First-principles data

compound, space group, system, method, remark, result
rhodium metal, Fm-3m, under [111] uniaxial tensile stress, DFT (r2SCAN), "run without spin, though a magnetic state lies lower at the highest stress; past the first instability in r2SCAN", minimum eigenvalue of the acoustic tensor at 10% tensile strain 48.4 GPa; minimum eigenvalue of the acoustic tensor at 17.5% tensile strain 2.6 GPa
molybdenum, Im-3m, "relaxed [100] tensile loading at a fixed hydrostatic pressure of 8 GPa, with the pressurized crystal as the stress and strain reference", DFT (r2SCAN), -, minimum eigenvalue of the acoustic tensor at 12.5% tensile strain 8.8 GPa
lithium tantalate, R3c, "LiNbO3-type, (0001)[1-100] shear, other stress components relaxed", DFT (r2SCAN), -, minimum acoustic wave modulus ρv_min² (12.2% shear strain) 21.5 GPa
carbon, Fd-3m, "stretched equally in all directions within (100), thickness unconstrained", DFT (r2SCAN), -, ρv² of the softest acoustic branch as q → 0 (ε_biaxial = 20%) 86.4 GPa
aluminum oxide, R-3c, "corundum structure, (0001)[-1100] shear, all other stress components relaxed", DFT (r2SCAN), -, minimum acoustic wave modulus ρv_min² (14% shear strain) 70.4 GPa; minimum acoustic wave modulus ρv_min² (17.5% shear strain) 43.2 GPa
silicon nitride, P6_3/m, "β-Si3N4 type, [2-1-10] tension, other stress components relaxed", DFT (r2SCAN), -, minimum eigenvalue of the acoustic tensor at 20% tensile strain 55.9 GPa
ZrN, Fm-3m, "in tension along [100], other stresses relaxed", DFT (r2SCAN), past the first instability in r2SCAN, minimum eigenvalue of the acoustic tensor at 10% tensile strain 69.2 GPa
tungsten carbide, P-6m2, "WC-type, (0001)[1-100] shear, other stress components relaxed", DFT (r2SCAN), -, minimum acoustic wave modulus ρv_min² (14% shear strain) 61.0 GPa
gallium(III) arsenide, F-43m, "(111)[11-2] shear at a constant hydrostatic pressure of 8 GPa, other stress components relaxed, stress and strain relative to the hydrostatic state", DFT (r2SCAN), -, minimum acoustic wave modulus ρv_min² (24.5% shear strain) 4.2 GPa
LN, R3c, "LiNbO3-type structure, in hydrostatic tension", DFT (r2SCAN), past the first instability in r2SCAN, minimum Christoffel stiffness over all directions and polarisations (4.5% mean linear strain) -12.9 GPa
indium(III) phosphide, F-43m, under [210] uniaxial tensile stress, DFT (r2SCAN), -, minimum eigenvalue of the acoustic tensor at 22.5% tensile strain 3.1 GPa
ruthenium aluminide, Pm-3m, "(110)[1-11] shear loading, all other σij = 0", DFT (r2SCAN), -, minimum acoustic wave modulus ρv_min² (14% shear strain) 69.7 GPa; minimum acoustic wave modulus ρv_min² (17.5% shear strain) 54.0 GPa
GaN, P63mc, "wurtzite structure, in compression along [10-10], other stresses relaxed", DFT (r2SCAN), -, stiffness of the softest long-wavelength acoustic mode at 16% compressive strain 8.3 GPa
PtAl2, Fm-3m, "fluorite-type structure, in tension along [100], other stresses relaxed", DFT (r2SCAN), past the first instability in r2SCAN, minimum eigenvalue of the acoustic tensor at 10% tensile strain -7.9 GPa; minimum eigenvalue of the acoustic tensor at 12.5% tensile strain -18.7 GPa; minimum eigenvalue of the acoustic tensor at 20% tensile strain -36.7 GPa; minimum eigenvalue of the acoustic tensor at 30% tensile strain -67.1 GPa; minimum eigenvalue of the acoustic tensor at 47.5% tensile strain -29.3 GPa
cobalt disilicide, Fm-3m, "fluorite structure, equibiaxial tensile strain in the (110) plane, relaxed along the plane normal", DFT (r2SCAN), past the first instability in r2SCAN, ρv² of the softest acoustic branch as q → 0 (ε_biaxial = 6%) 16.5 GPa; ρv² of the softest acoustic branch as q → 0 (ε_biaxial = 8%) 30.8 GPa; ρv² of the softest acoustic branch as q → 0 (ε_biaxial = 13.5%) -17.8 GPa
cobalt, P6_3/mmc, [10-10] compression with full transverse and shear relaxation, DFT-PBEsol, -, stiffness of the softest long-wavelength acoustic mode at 8% compressive strain 18.9 GPa
Al, Fm-3m, "under a constant hydrostatic tension of 2 GPa, in shear on (111) along [11-2], other stresses relaxed, stress and strain counted from the hydrostatic state", DFT (r2SCAN), -, minimum acoustic wave modulus ρv_min² (10.5% shear strain) 14.6 GPa; minimum acoustic wave modulus ρv_min² (14% shear strain) 9.0 GPa
boron arsenide, F-43m, under [111] uniaxial tensile stress, DFT (r2SCAN), -, minimum eigenvalue of the acoustic tensor at 12.5% tensile strain 64.0 GPa
tantalum metal, Im-3m, "relaxed [100] tensile loading at a fixed hydrostatic pressure of 4 GPa, with the pressurized crystal as the stress and strain reference", DFT (r2SCAN), -, minimum eigenvalue of the acoustic tensor at 15% tensile strain 13.8 GPa
ruthenium metal, P6_3/mmc, "relaxed [2-1-10] tensile loading at a fixed hydrostatic pressure of 8 GPa, with the pressurized crystal as the stress and strain reference", DFT (r2SCAN), -, minimum eigenvalue of the acoustic tensor at 10% tensile strain 68.2 GPa
copper, Fm-3m, [110] compression with full transverse and shear relaxation, DFT (r2SCAN), past the first instability in r2SCAN, stiffness of the softest long-wavelength acoustic mode at 8% compressive strain -10.4 GPa; stiffness of the softest long-wavelength acoustic mode at 12% compressive strain -39.3 GPa; stiffness of the softest long-wavelength acoustic mode at 20% compressive strain -134.3 GPa; stiffness of the softest long-wavelength acoustic mode at 30% compressive strain -401.7 GPa
Ir, Fm-3m, "in tension along [110], other stresses relaxed", DFT (r2SCAN), -, minimum eigenvalue of the acoustic tensor at 5% tensile strain 129.6 GPa; minimum eigenvalue of the acoustic tensor at 7.5% tensile strain 65.9 GPa
zirconium dioxide, P4_2/nmc, "tetragonal structure, in tension along [001], other stresses relaxed", DFT (r2SCAN), past the first instability in r2SCAN, minimum eigenvalue of the acoustic tensor at 5% tensile strain -10.5 GPa; minimum eigenvalue of the acoustic tensor at 7.5% tensile strain -25.0 GPa; minimum eigenvalue of the acoustic tensor at 12.5% tensile strain -40.0 GPa
titanium disilicide, Fddd, "structure type C54, axis convention c > a > b, tensile axis [110], other σij = 0", DFT (r2SCAN), -, minimum eigenvalue of the acoustic tensor at 12.5% tensile strain 50.9 GPa